| Crystal | Symmetry | Case | Method | Remark | Result | measured |
|---|---|---|---|---|---|---|
| orthorhombic Ag3ClF5 | Imm2, No. 44 | - | SCAN+rVV10 | - | density of states within about 0.4 eV of the Fermi level 0.617 states/eV per atom | - |
| orthorhombic TiV2Mn(100) surface | Immm, No. 71 | 7.3 Å thin film | BEEF-vdW | - | density of states within about 0.2 eV of the Fermi level 0.971 states/eV per atom; spin polarisation near the Fermi level 12.35 %; largest spin moment on one atom 3.169 μB | - |
| monoclinic LiVF6 | C2/m, No. 12 | - | HSEsol | - | calculated widest gap near the Fermi level 4.883 eV; calculated gap between filled and empty levels 4.883 eV | - |
| RuSnPb7 | P-6 | - | PBEsol | - | volume 27.1 Å³ per atom | - |
| orthorhombic V5Au | Cmmm, No. 65 | - | PBEsol | - | density of states within about 0.2 eV of the Fermi level 0.942 states/eV per atom; shear modulus (Hill average) 76.23 GPa; Young's modulus (Hill average) 203.2 GPa; Poisson's ratio (Hill average) 0.333; longitudinal speed of sound in a polycrystal 5.744 km/s; transverse speed of sound in a polycrystal 2.873 km/s | - |
| In3GaSe4 | Pm | - | SevenNet-0+D3(BJ) (machine-learned potential) | - | lowest optical phonon at the zone centre (negative if imaginary) 31.98 cm⁻¹ | - |
| rhombohedral Ba8Pd3Cu | R-3m, No. 166 | Ni_Pd, substituted fraction x = 1/6 | HSE06 | - | density of states within about 0.4 eV of the Fermi level 0.649 states/eV per atom | - |
| rhombohedral MgNi4Ga3 | R-3m, No. 166 | - | r2SCAN+rVV10 | - | density of states within about 0.2 eV of the Fermi level 0.422 states/eV per atom | - |
| orthorhombic Ti4SiN2 | Cmcm, No. 63 | O_N, substituted fraction x = 1/12 | r2SCAN+D3(BJ) | - | substitution energy -1.38 eV | - |
| tetragonal Sr2Sc2Bi2S | I4/mmm, No. 139 | neutral V_S, 35-atom cell, chemical potentials of the pure elements | r2SCAN | - | formation energy 4.01 eV | - |
| cubic Ti3Cu2O | P4132, No. 213 | - | PET-OMat-S (machine-learned potential) | - | shear modulus (Hill average) 83.86 GPa; Young's modulus (Hill average) 213.8 GPa; elastic constant C11 249.6 GPa; elastic constant C12 112.3 GPa; elastic constant C44 95.87 GPa; Poisson's ratio (Hill average) 0.275 | - |
| tetragonal Pb5SSe3Te(100) surface | I4mm, No. 107 | 4.3 Å thin film | HSE06 | - | calculated smallest direct gap 2.212 eV | - |
| Sr2IrO3 | - | (100) film, about 7 Å thick (on the ordered crystal's own axes), with Co for the outermost Ir | HSE06 | - | calculated band gap 0.00 eV | - |
| SnIr2O6 | C2/m | - | rev-vdW-DF2 | - | density of states within about 0.4 eV of the Fermi level 0.588 states/eV per atom | - |
| orthorhombic Co2Ni2InSnSb2 | Pmm2, No. 25 | - | HSE06 | - | volume 16.7 Å³ per atom | - |
| monoclinic Ba2Au6AgZn(010) surface | C2/m, No. 12 | 13.8 Å thin film | r2SCAN | - | density of states within about 0.2 eV of the Fermi level 0.281 states/eV per atom | - |
| cubic Al(001) surface | P4132, No. 213 | 10.4 Å thin film | r2SCAN | - | surface energy 0.95 J/m² | Al (fcc, Fm-3m): mean surface energy = 1.14 J/m² |
| cubic Sr2RuNbO6 | Fm-3m, No. 225 | - | r2SCAN | - | density of states within about 0.4 eV of the Fermi level 0.274 states/eV per atom; spin polarisation near the Fermi level -81.07 %; largest spin moment on one atom 0.804 μB | - |
| tetragonal Zr2Pt2GaBi | I-42d, No. 122 | - | RS-DDH | - | calculated widest gap near the Fermi level 1.135 eV; calculated gap between filled and empty levels 1.135 eV | - |
| orthorhombic In2TiO5 | Cmcm, No. 63 | - | DD-r2SCANH | - | calculated widest gap near the Fermi level 5.079 eV; calculated gap between filled and empty levels 5.079 eV | - |
| tetragonal InGaAl2P4 | P-4m2, No. 115 | - | r2SCAN+rVV10+SOC | - | calculated widest gap near the Fermi level 1.747 eV; calculated gap between filled and empty levels 1.747 eV | - |
| orthorhombic K3NbO2S2 | Fmm2, No. 42 | - | SCAN | - | mean electron effective mass 1.14 electron masses | - |
| hexagonal Pd2AuZn6(10-10) surface | P-62m, No. 189 | 6.4 Å thin film | TM | - | calculated band gap 0.00 eV | - |
| Magnéli phase Ti6O11 | - | P_O (site 1 of 11), substituted fraction x = 1/22 | PBEsol | doubtful | substitution energy 6.32 eV | - |